Compound & System & Theory & Remark & Result \\
\hline
p(2×2)-reconstructed Si(100) (initially bare, buckled dimers) after an uptake of 13.5 F atoms nm⁻² & one impact of a neutral 25 eV Cl atom, normal impact, aimed 0.1 Å from the top Si atom, perpendicular distances of the path 1.30 Å to F 0.8 Å above the top and 1.50 Å to F 0.6 Å above the top, slab temperature 0 K, at the largest force on the projectile & RPBE on r²SCAN geometries & not checked against measurements; one trajectory, not a mean & system potential energy measured from that of the unperturbed target and the free projectile 13.43 eV \\
a shorted capacitor of wurtzite AlN (0001) between Ni-ended NiSi2(001) electrodes & 8 cation planes thick, fluorite-type NiSi2 strained to fit the film, abrupt single-domain model, polarized from bottom to top, with one N vacancy in the outermost layer at the top interface, one per 75 Å², neutral cell & LDA on r²SCAN+rVV10 geometries & not checked against measurements; an electrode reconstructed & formation energy of a vacancy with respect to N$_{2}$ at 0 K, without correction 3.61 eV \\
AlBr on aluminum-terminated D0₂₃-structured ZrAl$_{3}$(110) & - & RPBE//rev-vdW-DF2 & the same calculation in rev-vdW-DF2 missed its lab check on binding energies; some starts fell apart, so it may be short-lived & harmonic Gibbs free energy of adsorption at 10 Pa and 200 °C -0.45 eV; harmonic Gibbs free energy of adsorption at 10 Pa and 300 °C -0.21 eV; harmonic Gibbs free energy of adsorption at 10 Pa and 400 °C 0.02 eV \\
amorphous In-Zn-O with In:Zn = 1:5 & O atom (neighbours Zn at 1.94 Å (which has 4 O), Zn at 2.00 Å (4 O), Zn at 2.09 Å (5 O), In at 2.17 Å (5 O)), quenched structure 2, no defects, broadening of 1 eV, energy axis shifted so the ZnO peak matches experiment & r²SCAN with half a core hole & not checked against measurements; a learned potential made the glass & oxygen K-edge photoabsorption cross section at peak 1 of 3 0.87 Mb; cross section at the 2nd of 3 maxima in the O K-edge NEXAFS 0.89 Mb; O K-edge absorption cross section at the 3rd of 3 peaks 0.81 Mb \\